Computed values

With PBE0-D3(BJ) on r²SCAN+rVV10 geometries, we obtain for the reaction Si-Si + HCl → Si-Cl + H-Si of one molecule with one Si-Si bond in amorphous SiOₓ with x = 1.5 (modelled as Si44O66) (at one 2.33 Å bond picked as typical, with the attacked Si bonded to 3 O and 1 Si, and the leaving Si to 1 O and 3 Si at angles of 104°, 108° and 114° to the bond) (remark: not checked against measurements; the glass is a bond-switching model) a pre-reactive complex energy relative to the separated reactants (free molecule and empty glass) of -0.18 eV.
Calculations on the reaction Si-O + H2 → Si-H + H-O of one molecule with one Si-O bond in amorphous ZrSiO4 (at one 1.67 Å bond picked for a low product, with the attacked Si bonded to 4 O, and the leaving O to 1 Si and 2 Zr at angles of 98° and 105° to the bond) with r²SCAN on r²SCAN+rVV10 geometries (remark: not checked against measurements; a learned potential made the glass; the search is unsure in glasses with a metal) yield a pre-reactive complex energy relative to the separated reactants (free molecule and empty glass) of 0.03 eV.
Calculations on the reaction Si-N + H2 → Si-H + H-N of one molecule with one Si-N bond in a-SiCN:H (21 at.% H, Si46N32C26H28) (at one 1.84 Å bond picked for a low product, with the attacked Si bonded to 1 N and 3 C, and the leaving N to 3 Si at angles of 84° and 132° to the bond) with rev-vdW-DF2 on r²SCAN+rVV10 geometries (remark: not checked against measurements; the glass is a bond-switching model; this glass's gap and easiest reactions may be those of defects) yield a pre-reactive complex energy relative to the separated reactants (free molecule and empty glass) of -0.08 eV.
With r²SCAN+rVV10, we obtain for the reaction Ge-Ge + H2S → Ge-SH + H-Ge of one molecule with one Ge-Ge bond in GeSe (amorphous) (breaking one 2.6 Å bond picked to give a low-energy transition state, where the target Ge bonds to 2 Se and 1 Ge and the outgoing Ge to 2 Se and 2 Ge, making angles of 103°, 110° and 127° with the bond being broken) (remark: not checked against measurements; a learned potential made the glass; includes a lasting rearrangement of the glass) a pre-reactive complex energy relative to the separated reactants (free molecule and empty glass) of 0.36 eV.
Calculations on the reaction Si-CH3 + HBr → Si-Br + CH4 of one molecule with one Si-CH3 bond in hydrogenated amorphous silicon-carbon alloy (a-SiC:H) with 42 at.% H (model composition Si40C44H60) (one representative site: d(Si–C) = 1.86 Å, attacked Si neighbors 4 C, leaving C neighbors 3 H + 1 Si, ∠Si–C–X = 107°, 113°, 114° from this bond) with r²SCAN on r²SCAN+rVV10 geometries (remark: not checked against measurements; the glass is a bond-switching model) yield a pre-reactive complex energy relative to the separated reactants (free molecule and empty glass) of 0.43 eV.
With PBE0-D3(BJ) on r²SCAN+rVV10 geometries, we obtain for the reaction Si-O + CH3OH → Si-OCH3 + H-O of one molecule with one Si-O bond in P-doped silica glass (PSG, atomic P/Si = 1/8, Si32P4O74 supercell) (single typical site: bond length 1.61 Å, Si under attack with 4 O neighbors, departing O with 2 Si neighbors and a bond angle of 162°) (remark: not checked against measurements; the glass is a bond-switching model) a pre-reactive complex energy relative to the separated reactants (free molecule and empty glass) of -0.41 eV.
With rev-vdW-DF2 on r²SCAN+rVV10 geometries, we obtain for the reaction Ge-O + HCl → Ge-Cl + H-O of one molecule with one Ge-O bond in amorphous GeO2 (at one 1.75 Å bond picked as typical, with the attacked Ge bonded to 4 O, and the leaving O to 2 Ge at an angle of 126° to the bond) (remark: not checked against measurements; a learned potential made the glass) a pre-reactive complex energy relative to the separated reactants (free molecule and empty glass) of -0.25 eV.
With PBE0-D3(BJ) on r²SCAN+rVV10 geometries, we obtain for the reaction In-O + NH3 → In-NH2 + H-O of one molecule with one In-O bond in In2O3 (amorphous) (one scissile bond of 2.1 Å picked for a low-energy TS, attacked In centre bearing 5 O, departing O bearing 4 In at 109°, 122° and 123° to the scissile bond) (remark: not checked against measurements; a learned potential made the glass; other bonds change too; the search is unsure in glasses with a metal; includes a lasting rearrangement of the glass) a pre-reactive complex energy relative to the separated reactants (free molecule and empty glass) of 0.43 eV.
Calculations on the reaction P=O + H2 → P(H)-OH of one molecule with one P=O bond in BPSG (Si28B6P4O75 model, Si:B:P = 14:3:2) (at one 1.46 Å bond picked as typical, with the attacked P bonded to 4 O, and the double bond's O to 1 P) with rev-vdW-DF2 on r²SCAN+rVV10 geometries (remark: not checked against measurements; the glass is a bond-switching model) yield a pre-reactive complex energy relative to the separated reactants (free molecule and empty glass) of -0.07 eV.
With r²SCAN on r²SCAN+rVV10 geometries, we obtain for the reaction Si-O + H2 → Si-H + H-O of one molecule with one Si-O bond in a-SiO2 after densification (single 1.65 Å bond picked for low TS energy, attacked Si 4-fold coordinated by O, leaving O 2-fold coordinated by Si, bond angle at that O 123°) (remark: not checked against measurements; the glass is a bond-switching model) a pre-reactive complex energy relative to the separated reactants (free molecule and empty glass) of 0.16 eV.
With rev-vdW-DF2 on r²SCAN+rVV10 geometries, we obtain for the reaction Si-O + HBr → Si-Br + H-O of one molecule with one Si-O bond in H-containing amorphous SiOCN (11 at.% H, simulated as Si40O40N18C10H14) (Si–O scission at a site chosen as representative, 1.61 Å bond, target Si bound to 2 O, 1 N and 1 C, leaving-group O shared by 2 Si with a bridging angle of 152°) (remark: not checked against measurements; the glass is a bond-switching model) a pre-reactive complex energy relative to the separated reactants (free molecule and empty glass) of -0.51 eV.
With rev-vdW-DF2 on r²SCAN+rVV10 geometries, we obtain for the reaction Y-O + NH3 → Y-NH2 + H-O of one molecule with one Y-O bond in Y2O3 (amorphous) (for one 2.16 Å Y–O linkage taken as typical, its attacked Y having 6 bonds to O and its outgoing O bridging 4 Y at 87°, 100° and 105° to the linkage) (remark: not checked against measurements; a learned potential made the glass; other bonds change too; the search is unsure in glasses with a metal; includes a lasting rearrangement of the glass) a pre-reactive complex energy relative to the separated reactants (free molecule and empty glass) of 1.62 eV.